crystal & symmetry & functional & result \\
\hline
Zr10AuBi6 & P-31m & DFT (r2SCAN) & mean net atomic charge of Zr from Bader analysis 1.08 e; mean net atomic charge of Au from Bader analysis -1.86 e; mean net atomic charge of Bi from Bader analysis -1.49 e \\
NiF3 & R-3 & r2SCAN+U & band gap pressure coefficient 19.8 meV/GPa; theoretical slope of E_g versus the natural logarithm of volume -1.06 eV; theoretical hydrostatic deformation potential of the lowest direct gap (dE/d ln V) 0.17 eV; logarithmic volume derivative of the magnetic moment 0.21; bulk modulus −V(∂P/∂V) 53.5 GPa \\
SrBaGe2 & Pmc21, #26 & DFT (r2SCAN) & mean Bader atomic volume of barium 30.3 Å3; mean Bader atomic volume of strontium 22.7 Å3; mean Bader atomic volume of germanium 35.0 Å3 \\
C14H14Cl2CuN2O2 & P-1, #2 & r2SCAN+rVV10 & second-order elastic constant C44 10.5 GPa; second-order elastic constant C55 7.5 GPa; second-order elastic constant C66 4.7 GPa; second-order elastic constant C14 1.1 GPa; second-order elastic constant C15 8.7 GPa; second-order elastic constant C16 4.4 GPa \\
FeRbSeS & C2/m, #12 & hybrid DFT (HSE06) & theoretical E_g 2.16 eV \\
Pt7Fe3 & C2/m, #12 & DFT (r2SCAN) & J_s 0.98 T; Fermi-level spin polarization -27 % \\
Rb2C2O4 & Pbam & DFT (r2SCAN) & ratio of bulk to shear moduli (K/G) 2.80; speed of longitudinal sound waves 3.77 km s⁻¹; speed of sound (transverse waves) 1.86 km s⁻¹; mean acoustic wave velocity 2.08 km s⁻¹; T_D 246 K; minimal lattice thermal conductivity (k_min) 0.65 W m⁻¹ K⁻¹ \\
IrMnSrP2 & I-4m2, #119 & r2SCAN + spin-orbit coupling & magnetocrystalline anisotropy energy per unit volume -9.24 MJ/m³; E_MAE -5.4 meV per magnetic atom \\
CoRbAsCl6 & C2, #5 & hybrid DFT (HSE06) & magnitude of the largest Co magnetic moment within atomic spheres 2.69 μ_B \\
Mg5CaP4 & P-3m1, #164 & r2SCAN + spin-orbit coupling & VB spin splitting 0.00 meV; VB spin-splitting coefficient α 0.00 eV Å; conduction-band spin splitting 0.00 meV; linear spin-splitting coefficient of the conduction band 0.00 eV Å \\
α-silicon nitride & - & DFT (r2SCAN) & mean net atomic charge of Si from Bader analysis 3.21 e; mean net atomic charge of N from Bader analysis -2.40 e \\
HfCs4Te4 & I-42m, #121 & r2SCAN+rVV10 & modulus of the hafnium nuclear quadrupole coupling e²Qq/h 60.7 MHz; maximum hafnium nuclear quadrupole resonance (NQR) frequency 13.0 MHz; principal EFG component V_zz at the Te site 2.08 ×10²¹ V/m²; electric field gradient asymmetry η at the tellurium nucleus 0.04 \\
InAu6Ag2 & C2/m, #12 & DFT (r2SCAN) & electron occupation of the 5p subshell per indium atom 2.5; band center ε_5p − E_F of occupied In states -4.06 eV \\
V6MgO15 & P1, #1 & r2SCAN+U & second-order elastic constant C24 -8.6 GPa; second-order elastic constant C25 3.4 GPa; second-order elastic constant C26 5.4 GPa; second-order elastic constant C34 -11.5 GPa; second-order elastic constant C35 6.4 GPa; second-order elastic constant C36 -2.5 GPa \\
BeRe2O8 & P-3m1 & r2SCAN+rVV10 shifted to the HSE06 gap & direct absorption onset at α = 1 μm⁻¹ 5.30 eV; theoretical E_onset − E_g 0.13 eV; direct absorption onset at α = 10 μm⁻¹ 5.37 eV; α_dir(589 nm) 0.00 per μm; maximum theoretical PV efficiency for a 0.5-micrometer-thick absorber (direct absorption only) 0.0 % \\
Ag3Mg9Sr & C2/m, #12 & DFT (r2SCAN) & CIE L* 90; colour parameter a* 0.00; yellowness (b*) 2; C* 2 \\